Simulation summary

compound, space group, case, theory, remark, result
CrAs2, "C2/m, #12", "(1 0 0) surface, 11.5 Å slab", r²SCAN, -, average DOS within approximately ±0.2 eV of the Fermi level 0.527 states/eV per atom; near-EF spin polarization 10.52 %; maximum local spin moment 2.605 Bohr magnetons
Mg2Zn2Al, "P4/mbm, #127", -, PBEsol, -, average DOS within approximately ±0.2 eV of the Fermi level 0.383 states/eV per atom
BaAu2GaAl, "P4/nmm, #129", "(1 0 0) surface, 4.6 Å slab", PBEsol, -, average DOS within approximately ±0.2 eV of the Fermi level 0.681 states/eV per atom
Y4InSe3, "I4/mmm, #139", "(1 0 0) surface, 8.7 Å slab", r²SCAN, doubtful, average DOS within approximately ±0.2 eV of the Fermi level 0.328 states/eV per atom
PtAg3, R-3m, "(11-20) surface, 8.4 Å film", WC, doubtful, average DOS within approximately ±0.2 eV of the Fermi level 0.404 states/eV per atom
Ru4RhPt3, "P4mm, #99", "(1 1 0) surface, 7.6 Å slab", PBEsol, -, average DOS within approximately ±0.2 eV of the Fermi level 1.346 states/eV per atom
Ta5Mn4Rh, P4/mmm, -, HSE06, -, average DOS within approximately ±0.2 eV of the Fermi level 0.461 states/eV per atom
La5RuTe4, I4/m, "(001) surface, 12.8 Å film", r²SCAN, -, average DOS within approximately ±0.2 eV of the Fermi level 0.598 states/eV per atom
Y5Ag, "P4/mmm, #123", "(1 1 0) surface, 5.0 Å slab", HSE06, -, average DOS within approximately ±0.2 eV of the Fermi level 1.328 states/eV per atom
CaRuCoAs2, "I-4m2, #119", -, OFR2, -, average DOS within approximately ±0.2 eV of the Fermi level 0.434 states/eV per atom
FePd6Zn5, "C2/m, #12", "(1 0 0) surface, 6.5 Å slab", HISS, -, average DOS within approximately ±0.2 eV of the Fermi level 0.261 states/eV per atom; near-EF spin polarization -1.98 %; maximum local spin moment 3.624 Bohr magnetons
MnMoP2, P63/mmc, -, HSE12, -, average DOS within approximately ±0.2 eV of the Fermi level 0.258 states/eV per atom; near-EF spin polarization -50.91 %; maximum local spin moment 2.991 Bohr magnetons
Mg2LaZn2, "I4/mmm, #139", "(1 0 0) surface, 6.5 Å slab", r2SCAN+SOC, -, average DOS within approximately ±0.2 eV of the Fermi level 0.757 states/eV per atom
Bi, "P6_3/mmc, #194", "(11-20) surface, 10.7 Å slab", PBEsol, doubtful, average DOS within approximately ±0.2 eV of the Fermi level 0.110 states/eV per atom
MoNiB2, -, "(001) film, thickness ≈ 13 Å, indices referred to the ordered cell, Pt substituted for the outermost Ni", rev-vdW-DF2, -, average DOS within approximately ±0.2 eV of the Fermi level 0.390 states/eV per atom
Y8RuCu2, "C2/m, #12", "(1 1 0) surface, 9.6 Å slab", WC, -, average DOS within approximately ±0.2 eV of the Fermi level 1.215 states/eV per atom